C13H16AuCl3N2 (P-1) was studied in r2SCAN+rVV10, where its mean Bader basin volume V_Bader of N equals 10.7 Å3, its mean Bader basin volume V_Bader of H equals 6.2 Å3, its mean Bader basin volume V_Bader of Au equals 28.6 Å3, its mean Bader basin volume V_Bader of C equals 10.0 Å3 and its mean Bader basin volume V_Bader of Cl equals 29.2 Å3.
Within r2SCAN+rVV10, Sr8As5Br (I-4) is found to have a mean Bader basin volume V_Bader of Sr of 20.7 Å3, a mean Bader basin volume V_Bader of As of 43.7 Å3 and a mean Bader basin volume V_Bader of Br of 38.1 Å3.
Within r²SCAN, Pd2InSn (Imma) is found to have a mean Bader basin volume V_Bader of Pd of 19.2 Å3, a mean Bader basin volume V_Bader of In of 17.4 Å3 and a mean Bader basin volume V_Bader of Sn of 18.9 Å3.
Within r²SCAN, Sc2HfCo3 (P-3m1) is found to have a mean Bader basin volume V_Bader of Sc of 10.5 Å3, a mean Bader basin volume V_Bader of Hf of 14.6 Å3 and a mean Bader basin volume V_Bader of Co of 19.2 Å3.
Y2ScPdGa3Ge2 (Amm2) was studied in r²SCAN, where its mean Bader basin volume V_Bader of Y equals 15.7 Å3, its mean Bader basin volume V_Bader of Sc equals 12.1 Å3, its mean Bader basin volume V_Bader of Pd equals 21.7 Å3, its mean Bader basin volume V_Bader of Ga equals 18.3 Å3 and its mean Bader basin volume V_Bader of Ge equals 25.7 Å3.
Within r²SCAN, Y3Mg2Pd3In (Amm2) is found to have a mean Bader basin volume V_Bader of Y of 16.9 Å3, a mean Bader basin volume V_Bader of Mg of 8.0 Å3, a mean Bader basin volume V_Bader of Pd of 34.4 Å3 and a mean Bader basin volume V_Bader of In of 25.5 Å3.
Within r²SCAN, La2Au6Ga3 (R-3c) is found to have a mean Bader basin volume V_Bader of La of 21.6 Å3, a mean Bader basin volume V_Bader of Au of 23.0 Å3 and a mean Bader basin volume V_Bader of Ga of 14.3 Å3.
Within r²SCAN, FrGaO2 (Ima2) is found to have a mean Bader basin volume V_Bader of Fr of 33.2 Å3, a mean Bader basin volume V_Bader of Ga of 8.5 Å3 and a mean Bader basin volume V_Bader of O of 16.2 Å3.
Y7Co4InGe12 (P4/m) was studied in r²SCAN, where its mean Bader basin volume V_Bader of Y equals 15.5 Å3, its mean Bader basin volume V_Bader of Co equals 14.2 Å3, its mean Bader basin volume V_Bader of In equals 27.3 Å3 and its mean Bader basin volume V_Bader of Ge equals 21.2 Å3.
Within r²SCAN, PtSn4 (P4/nbm) is found to have a mean Bader basin volume V_Bader of Pt of 24.2 Å3 and a mean Bader basin volume V_Bader of Sn of 23.9 Å3.
Rb2BaCdF6 (P2_1/c) was studied in r²SCAN, where its mean Bader basin volume V_Bader of Rb equals 26.7 Å3, its mean Bader basin volume V_Bader of Ba equals 24.9 Å3, its mean Bader basin volume V_Bader of Cd equals 14.5 Å3 and its mean Bader basin volume V_Bader of F equals 17.7 Å3.
Sr2Pt3Zn4 (Cmce) was studied in r²SCAN, where its mean Bader basin volume V_Bader of Sr equals 17.6 Å3, its mean Bader basin volume V_Bader of Pt equals 25.1 Å3 and its mean Bader basin volume V_Bader of Zn equals 15.5 Å3.
TmFe5P3 (Pnma) was studied in r²SCAN, where its mean Bader basin volume V_Bader of Tm equals 13.6 Å3, its mean Bader basin volume V_Bader of Fe equals 10.9 Å3 and its mean Bader basin volume V_Bader of P equals 16.5 Å3.
Within r²SCAN, NiRu4P3 (P6_3mc) is found to have a mean Bader basin volume V_Bader of Ni of 10.7 Å3, a mean Bader basin volume V_Bader of Ru of 14.9 Å3 and a mean Bader basin volume V_Bader of P of 12.1 Å3.
Within r²SCAN, PdAg4Au3 (C2/m) is found to have a mean Bader basin volume V_Bader of Pd of 16.5 Å3, a mean Bader basin volume V_Bader of Ag of 16.0 Å3 and a mean Bader basin volume V_Bader of Au of 18.5 Å3.
Within r²SCAN, Ta2NiB2 (Immm) is found to have a mean Bader basin volume V_Bader of Ta of 12.5 Å3, a mean Bader basin volume V_Bader of Ni of 11.2 Å3 and a mean Bader basin volume V_Bader of B of 9.4 Å3.
GdURu2 (P4/mmm) was studied in r²SCAN, where its mean Bader basin volume V_Bader of Gd equals 17.8 Å3, its mean Bader basin volume V_Bader of U equals 18.4 Å3 and its mean Bader basin volume V_Bader of Ru equals 21.5 Å3.
La3Au2Zn (P4/mmm) was studied in r²SCAN, where its mean Bader basin volume V_Bader of La equals 23.7 Å3, its mean Bader basin volume V_Bader of Au equals 31.2 Å3 and its mean Bader basin volume V_Bader of Zn equals 26.6 Å3.
Within r2SCAN+U, Zn2NiSeO6 (C2/c) is found to have a mean Bader basin volume V_Bader of Zn of 10.2 Å3, a mean Bader basin volume V_Bader of Ni of 8.7 Å3, a mean Bader basin volume V_Bader of Se of 6.4 Å3 and a mean Bader basin volume V_Bader of O of 11.6 Å3.
CuMnHfSe4 (Imma) was studied in r²SCAN, where its mean Bader basin volume V_Bader of Cu equals 15.3 Å3, its mean Bader basin volume V_Bader of Mn equals 11.6 Å3, its mean Bader basin volume V_Bader of Hf equals 13.2 Å3 and its mean Bader basin volume V_Bader of Se equals 28.8 Å3.
Within r²SCAN, MgIn4Ga4 (I4/mmm) is found to have a mean Bader basin volume V_Bader of Mg of 8.3 Å3, a mean Bader basin volume V_Bader of In of 25.6 Å3 and a mean Bader basin volume V_Bader of Ga of 21.5 Å3.
CuZnGa3 (P-1) was studied in r²SCAN, where its mean Bader basin volume V_Bader of Cu equals 15.8 Å3, its mean Bader basin volume V_Bader of Zn equals 16.9 Å3 and its mean Bader basin volume V_Bader of Ga equals 18.2 Å3.
NaNb3Cl8 (R-3m) was studied in r²SCAN, where its mean Bader basin volume V_Bader of Na equals 9.5 Å3, its mean Bader basin volume V_Bader of Nb equals 13.9 Å3 and its mean Bader basin volume V_Bader of Cl equals 27.4 Å3.
Within r²SCAN, CuIn2S4 (Fd-3m) is found to have a mean Bader basin volume V_Bader of Cu of 14.1 Å3, a mean Bader basin volume V_Bader of In of 14.8 Å3 and a mean Bader basin volume V_Bader of S of 25.5 Å3.
Sr2PtGa3 (P-6m2) was studied in r²SCAN, where its mean Bader basin volume V_Bader of Sr equals 20.2 Å3, its mean Bader basin volume V_Bader of Pt equals 33.2 Å3 and its mean Bader basin volume V_Bader of Ga equals 25.6 Å3.
CsPt2Se3 (R-3m) was studied in r2SCAN+rVV10, where its mean Bader basin volume V_Bader of Cs equals 37.7 Å3, its mean Bader basin volume V_Bader of Pt equals 21.1 Å3 and its mean Bader basin volume V_Bader of Se equals 28.7 Å3.
LiIn2PaTe4 (P2/m) was studied in r2SCAN+rVV10, where its mean Bader basin volume V_Bader of Li equals 4.4 Å3, its mean Bader basin volume V_Bader of In equals 28.5 Å3, its mean Bader basin volume V_Bader of Pa equals 22.6 Å3 and its mean Bader basin volume V_Bader of Te equals 42.6 Å3.
AmTiSi3O9 (P-6c2) was studied in r2SCAN+U, where its mean Bader basin volume V_Bader of Am equals 22.9 Å3, its mean Bader basin volume V_Bader of Ti equals 7.0 Å3, its mean Bader basin volume V_Bader of Si equals 2.8 Å3 and its mean Bader basin volume V_Bader of O equals 15.5 Å3.
Within r²SCAN, Cs4PbU3O12 (Im-3m) is found to have a mean Bader basin volume V_Bader of Cs of 29.1 Å3, a mean Bader basin volume V_Bader of Pb of 20.9 Å3, a mean Bader basin volume V_Bader of U of 14.5 Å3 and a mean Bader basin volume V_Bader of O of 14.4 Å3.
KHS4 (P-1) was studied in r2SCAN+rVV10, where its mean Bader basin volume V_Bader of K equals 21.2 Å3, its mean Bader basin volume V_Bader of H equals 5.8 Å3 and its mean Bader basin volume V_Bader of S equals 30.0 Å3.
SrNi4As2 (R-3m) was studied in r²SCAN, where its mean Bader basin volume V_Bader of Sr equals 18.7 Å3, its mean Bader basin volume V_Bader of Ni equals 11.9 Å3 and its mean Bader basin volume V_Bader of As equals 21.2 Å3.
Within r²SCAN, CeIr2B2C (I4/mmm) is found to have a mean Bader basin volume V_Bader of Ce of 17.6 Å3, a mean Bader basin volume V_Bader of Ir of 17.5 Å3, a mean Bader basin volume V_Bader of B of 4.9 Å3 and a mean Bader basin volume V_Bader of C of 13.9 Å3.